Computed values

r2SCAN+rVV10 predicts that Cs2Ni3S4 (space group P63/mmc) has a ρ_calc of 4.33 g/cm3 and a cohesive energy of 4.08 eV per atom.

PBE gives Be2GaLiS4 (space group Pc) a cell volume per atom of 17.1 Å³/atom.

r2SCAN+rVV10 predicts that CoPt3Sn2Se12 (space group C2/m) (no spin) has a ρ_calc of 7.59 g/cm3, a cohesive energy of 3.89 eV per atom and a density of states at the Fermi level of 0.294 per eV per atom.

r2SCAN with spin-orbit coupling predicts that half-Heusler HfPbPt (space group F-43m) has a split-off energy Δ_0 at the VBM in r²SCAN of 0.557 eV, a spin splitting at the top of the valence band with the r2SCAN meta-GGA of 17 meV, a CB-edge spin splitting Δ_c from r2SCAN of 48 meV, a r2SCAN Rashba coefficient α_R at the CBM of 0.56 eV Å and a single-axis share of the spin texture at the conduction band minimum in r²SCAN of 50 %.